Calculated properties

| Compound | Space group | Case | Theory | Frequency ω at which the normalized cumulative κL of 100 nm grains reaches 50% [1/cm] | Frequency ω at which the normalized cumulative κL of 100 nm grains reaches 90% [1/cm] |
|---|---|---|---|---|---|
| Ba2Co2ClF7 | P21/m | at 300 K | r2SCAN+U | 49 | 288 |
| iron(II) orthogermanate (Fe₂GeO₄) | I4₁/a | at 600 kelvin | r2SCAN+U | 105 | 235 |
| Sr₃CrB₃O₉ | R3̄ | at 600 kelvin | r2SCAN+U | 63 | 206 |
| InCaF₃ | R3m | at 300 kelvin | r2SCAN | 47 | 223 |
| MoAlO₄ | Cmmm | at 600 kelvin | r2SCAN+U | 157 | 384 |
| chalcopyrite SnBeP₂ | - | at 600 kelvin | r2SCAN | 75 | 218 |
| RbZnH₂Se₂O₆Br | P2/c | at 300 kelvin | r2SCAN | 38 | 180 |
| LaBS3 | Pna21 | at 300 K | r2SCAN | 46 | 117 |
| Ba2PtSe | R-3m | at 300 K | r2SCAN+rVV10 | 44 | 93 |
| ordered Mg₀.₂₅Hg₀.₅Cd₀.₂₅S | I4̄2m | at 300 kelvin | r2SCAN+rVV10 | 54 | 94 |
| BiInSe2 | R3m | at 300 K | r2SCAN+rVV10 | 33 | 97 |
| SnTiO₃ | P2₁/m | at 300 kelvin | r2SCAN+rVV10 | 72 | 354 |
| BaGa4O7 | P63/m | at 600 K | r2SCAN | 71 | 274 |
| ZnMnLa₂As₂O₂ | P4̄m2 | at 600 kelvin | r2SCAN | 72 | 345 |
| ordered PtSe₁.₅S₀.₅ | P3̄m1 | at 300 kelvin | r2SCAN+rVV10 | 73 | 136 |
| lithium orthothiophosphate (Li₃PS₄) | Pmn2₁ | at 300 kelvin | r2SCAN | 61 | 143 |